DFT results

Formula	Space group	Method	Formation energy [eV per atom]
LuSr₂SbO₆	C2/m	MACE-MPA-0 (machine-learned potential)	-2.89
Ga₂Cu₂La₃	C2/m	r²SCAN	-0.44